First-principles data

| Formula | Theory | Remark | ΔE$_{rxn}$ (species adsorbed separately) [eV] |
|---|---|---|---|
| C$_{2}$H$_{6}$_ad → C$_{2}$H$_{5}$_ad + H_ad on RhSi(011) (MnP-type, Si-terminated, axes b < a < c) | RPBE//rev-vdW-DF2 | not checked against measurements | -0.16 |